Simulation summary

Formula	Functional	Barrier height for holes going from the film to the substrate [eV]	Barrier height for electrons going from the substrate to the film [eV]
cubic NaCl(100) grown on tetragonal CuAlS$_{2}$(110)	r2SCAN+rVV10 with HSE06 band edges	-3.24	0.309
cubic CdTe(110) grown on cubic MgSe$_{2}$(110), fit 2	r2SCAN+rVV10 with HSE06 band edges	0.843	-0.532
tetragonal SrWO$_{4}$(101) grown on trigonal SrZn$_{2}$P$_{2}$(0001)	r2SCAN+rVV10 with HSE06 band edges	-3.24	1.26
cubic SiGe(110) grown on tetragonal PbTiO$_{3}$(100)	r2SCAN+rVV10 with HSE06 band edges	2.23	0.379
Fm-3m MgO(100) on Fm-3m HfO2(110), fit 2	r2SCAN+rVV10 with HSE06 band edges	-0.436	0.825
P-3m1 MgI2(01-11) on P42/mnm MnF2(100)	r2SCAN+rVV10 with HSE06 band edges	0.627	-0.0520
cubic Y$_{2}$Ti$_{2}$O$_{7}$(110) grown on cubic RbH(110)	r2SCAN+rVV10 with HSE06 band edges	-2.87	-2.27
Fm-3m NaI(100) on Fm-3m BaSe(100)	r2SCAN+rVV10 with HSE06 band edges	-0.455	1.35